a free-standing (111) slab of cubic (Fm-3m) HfO₂ with 5 cation layers (at -3% biaxial strain, bare, held to its symmetry) was studied in r2SCAN+rVV10 (remark: not checked against measurements; keeps its phase only while its symmetry is held), where its surface energy σ (mean of both faces, relative to the equally strained crystal) equals 1.03 J/m2, its total energy referenced to the zero-strain bulk monoclinic phase (space group P21/c) equals 535.5 meV per cation, its relative energy (vs. this slab's lowest-energy structure found) equals 34 meV per cation and its absolute vacuum-level difference between the two surfaces equals 0.00 eV.